DFT results

Mg2AuRh (space group P4/mmm)
functional: DFT (PBEsol)
volume: 15.7 Å³ per atom

GeIrF6 (space group R-3)
functional: HSE06 hybrid DFT
remark: doubtful: it relaxed to a cell whose proportions differ from the given one's by over 8%
density of states N(E) averaged over approximately E_F ± 0.2 eV: 0.190 states/eV per atom

tetragonal InSc2YN4 (space group No. 99)
functional: DFT-LDA
m_e*: 0.24 mₑ

rhombohedral ordered Ga0.5Al0.5N (space group No. 160)
functional: DFT (PBEsol)
computed electronic band gap: 2.67 eV